1. [VF$_{6}$]⁻(aq), octahedral, S = 0: B3LYP-D4/C-PCM with no outer waters bond length from V to F 1.785 Å
2. dication [VF(H$_{2}$O)$_{5}$]²⁺ in water, octahedral, S = 1: B3LYP-D4/C-PCM with no outer waters bond length from V to F 1.816 Å, shortest bond length from V to water 2.028 Å, longest bond length from V to water 2.074 Å